Calculated properties

Crystal	Method	Remark	Result
I-4 Cu2ZnSnS4(001) on Pm-3m LaAlO3(100)	r²SCAN+rVV10 with HSE06 band edges	-	valence-band offset (Cu2ZnSnS4 minus LaAlO3) 2.11 eV; conduction-band offset (Cu2ZnSnS4 minus LaAlO3) -1.43 eV
tetragonal CuInSe2(110) on top of orthorhombic Si2CN4(100)	r²SCAN+rVV10 with HSE06 band edges	-	valence-band offset (CuInSe2 minus Si2CN4) 1.42 eV; conduction-band offset (CuInSe2 minus Si2CN4) -3.61 eV
tetragonal ZrSiS(001) with a fcc Pt(100) overlayer	r²SCAN+rVV10	-	separation work 2.20 J m⁻²; minimum interfacial distance 2.22 angstrom; contact potential difference Φ(Pt) − Φ(ZrSiS) 0.946 eV
cubic TiNiSn(110) with a skutterudite IrAs3(110) overlayer	r²SCAN+rVV10	-	separation work 3.05 J m⁻²; minimum interfacial distance 2.28 angstrom; interface dipole Δ -0.00437 eV
cubic ZrN(100) deposited on rhombohedral AlF3(10-14)	r²SCAN+rVV10 with HSE06 band edges	this method failed a lab check: a barrier's change between two metals on one substrate	electron barrier height 2.29 eV; hole barrier height 8.45 eV
cubic CdTe(110) on top of half-Heusler YPtSb(110)	r²SCAN+rVV10 with HSE06 band edges	-	valence-band offset (CdTe minus YPtSb) -1.57 eV; conduction-band offset (CdTe minus YPtSb) -0.921 eV
Au(111) deposited on anatase-structured TiO2(101)	r²SCAN+rVV10	-	interface spacing 2.33 angstrom
rhombohedral AlF3(0001) with a monoclinic Ta2O5(100) overlayer	r²SCAN+rVV10	-	separation work 1.41 J m⁻²; minimum interfacial distance 1.76 angstrom; interface dipole Δ -1.94 eV
Ni on amorphous SiO2	r²SCAN with HSE06 band edges	a learned potential made the glass; doubtful	hole barrier height 4.70 eV
I4/mcm Ta2Ni(101) on P-4m2 InGaAs2(100) [zincblende (110)]	r²SCAN+rVV10	this method failed a lab check: work of separation	separation work 3.04 J m⁻²
Pnnm PtO2(010) on R-3m Bi2GeTe4(0001)	r²SCAN+rVV10 with HSE06 band edges	-	valence-band offset (PtO2 minus Bi2GeTe4) -1.33 eV; conduction-band offset (PtO2 minus Bi2GeTe4) 0.436 eV
cubic Ge(100) on top of L-Mg2NF(100), coincidence cell 4	r²SCAN+rVV10 with HSE06 band edges	-	valence-band offset (Ge minus Mg2NF) 2.31 eV; conduction-band offset (Ge minus Mg2NF) -0.693 eV